1. GaAl5PAs5 in Cm, no. 8: DFT (LDA) (remark: doubtful: it includes the strain energy of another functional's geometry) E_f -0.46 eV/atom
2. Ba2ScBiO6 in P4/mmm: DFT-PBE E_f -2.36 eV/atom
3. melilite-type SrGdAl3O7 in Cmm2, no. 35: PBE+U E_f -3.56 eV/atom
4. Mg6BSi2 in P-62m, no. 189: DFT-PBEsol (remark: doubtful: it includes the strain energy of another functional's geometry) E_f 0.03 eV/atom
5. Cd2AsPTe6 in P31m: PBEsol+D3(BJ) (remark: doubtful: it includes the strain energy of another functional's geometry) E_f 0.04 eV/atom
6. Sc2MnFeO6 in R3, no. 146: DFT-PBE E_f -2.48 eV/atom
7. SnC in P3m1: DFT (LDA) (remark: doubtful: it includes the strain energy of another functional's geometry) E_f 1.27 eV/atom
8. V3ReS8 in Pmm2, no. 25: DFT-PBE (remark: doubtful: it includes the strain energy of another functional's geometry) E_f -0.81 eV/atom